Calculated properties

Crystal & Case & Method & Remark & Result \\
\hline
Si(100)-(2×1), with one H on each dimer atom & inhibitor layer of acetylacetone (enol) (bound by Hacac + H* → C5H7O2* + H2), 1.18 nm² cell & r2SCAN+rVV10 & this method missed its lab check on layers' densities and losses; this layer may not form & saturation coverage (until sites run out or further molecules gain over 0.5 eV less than the first) 3.4 molecules per nm² \\
bare W(110) slab & MoF6 adsorbed, A = 1.13 nm² per cell & r2SCAN+rVV10 & - & molecular adsorption energy (negative if bound) -3.48 eV \\